We ran r²SCAN on Ti₂CoPt [P4/mmm, No. 123] and found that its interband contribution to ε2 at 0.5 eV is 87, its interband contribution to ε2 at 0.75 eV is 59, its interband contribution to ε2 at 1 eV is 47, its interband contribution to ε2 at 1.25 eV is 36, its interband contribution to ε2 at 1.5 eV is 29 and its interband contribution to ε2 at 2 eV is 18. When SrRhSi [P4/nmm, No. 129] is calculated with r2SCAN+rVV10, the interband contribution to ε2 at 3 eV is 6.7 and the interband contribution to ε2 at 5 eV is 4.5. When TaVP₄ [Cm, No. 8] is calculated with r²SCAN, the interband contribution to ε2 at 0.5 eV is 18, the interband contribution to ε2 at 0.75 eV is 20, the interband contribution to ε2 at 1 eV is 17, the interband contribution to ε2 at 1.25 eV is 14, the interband contribution to ε2 at 1.5 eV is 14 and the interband contribution to ε2 at 2 eV is 18. We ran r²SCAN on Ta₂V₃Ge [R3̄m, No. 166] and found that its interband contribution to ε2 at 3 eV is 17 and its interband contribution to ε2 at 5 eV is 13. When La2MgIr3Al4 [P-4m2] is calculated with r²SCAN, the interband contribution to ε2 at 3 eV is 13 and the interband contribution to ε2 at 5 eV is 7.4. When IrCu₂Zn₅ [I4/mmm, No. 139] is calculated with r²SCAN, the interband contribution to ε2 at 0.5 eV is 43, the interband contribution to ε2 at 0.75 eV is 31, the interband contribution to ε2 at 1 eV is 35, the interband contribution to ε2 at 1.25 eV is 25, the interband contribution to ε2 at 1.5 eV is 21 and the interband contribution to ε2 at 2 eV is 14. We ran r²SCAN on La₆Zn₅Sb [Cmmm, No. 65] and found that its interband contribution to ε2 at 3 eV is 11 and its interband contribution to ε2 at 5 eV is 5.5. We ran r²SCAN on RhPd [R-3m] and found that its interband contribution to ε2 at 0.5 eV is 207, its interband contribution to ε2 at 0.75 eV is 133, its interband contribution to ε2 at 1 eV is 65, its interband contribution to ε2 at 1.25 eV is 43, its interband contribution to ε2 at 1.5 eV is 36 and its interband contribution to ε2 at 2 eV is 24. When TiNiB₄ [P6/mmm, No. 191] is calculated with r²SCAN, the interband contribution to ε2 at 3 eV is 12 and the interband contribution to ε2 at 5 eV is 9.0. When Sc₃TiAs₄ [Cmmm, No. 65] is calculated with r²SCAN, the interband contribution to ε2 at 0.5 eV is 10, the interband contribution to ε2 at 0.75 eV is 13, the interband contribution to ε2 at 1 eV is 12, the interband contribution to ε2 at 1.25 eV is 13, the interband contribution to ε2 at 1.5 eV is 12 and the interband contribution to ε2 at 2 eV is 13. When Mg₄In₅ [I4/mmm, No. 139] is calculated with r²SCAN, the interband contribution to ε2 at 3 eV is 4.0 and the interband contribution to ε2 at 5 eV is 0.98. We ran r²SCAN on Ca₂Mg₅Ag₅ [Pmmm, No. 47] and found that its interband contribution to ε2 at 0.5 eV is 80, its interband contribution to ε2 at 0.75 eV is 39, its interband contribution to ε2 at 1 eV is 22, its interband contribution to ε2 at 1.25 eV is 16, its interband contribution to ε2 at 1.5 eV is 11 and its interband contribution to ε2 at 2 eV is 5.7.